According to optPBE-vdW, Al2BN3 [Amm2] (remark: doubtful: the cell and its end members may not have kept one structure) has an energy of mixing from BN and AlN in the P-6m2 structure of 112.5 meV/atom.